First-principles data

MoW₄TaAs₆ (P3m1) | r²SCAN | density of states N(E) averaged over approximately EF ± 0.4 eV 0.950 states/eV per atom
InLi₂Y₂ (P4/mbm) | GGA-PBEsol | D_calc 4.450 g/cc | mean nearest-neighbor separation 2.725 Å | lattice parameter along the a axis 6.936 Å | unit cell dimension c 4.755 Å | d_avg (Li site to first-shell neighbours) 2.456 Å
CoNb₁₅ (Cmmm), +1.6% uniaxial strain along [010] | r²SCAN | longest Nb–X distance (X = first-shell neighbor) 3.345 Å | avg. transverse strain εT -0.613 %
Be₂Cd₃Se₅ (Imm2) | DFT-LDA | effective mass of electrons 0.12 m_0